Calculated properties

r²SCAN+rVV10 predicts that triclinic C14H40Si6 (P-1) has a conduction-band effective mass of 0.70 m_e. r²SCAN+rVV10 gives ZnIn2Te3S (P1) a conduction-band effective mass of 0.21 m_e. DFT-r2SCAN gives trigonal YAl2Ge2 (P-3m1) a spectral width of the hyperbolic regime of 0.51 eV and an average interband ε₂ between 800 and 2500 nm of 16. DFT-r2SCAN gives cubic Fr2RbYbF6 (Fm-3m) a mean Bader atomic volume of francium of 41.6 Å^3, a mean Bader atomic volume of rubidium of 24.0 Å^3, a mean Bader atomic volume of ytterbium of 11.9 Å^3 and a mean Bader atomic volume of fluorine of 17.6 Å^3.